DFT results

compound & symmetry & system & method & result \\
\hline
Sr2GeO4 & Fddd & Cl on O's site, in the growth that favours it most & r2SCAN with HSE06 band edges & formation energy (charge +1, Fermi level at VBM) -1.09 eV \\
monoclinic Hf7P4 & C2/m, monoclinic & - & r2SCAN meta-GGA & net spin moment with SOC 0.46 μB per formula unit \\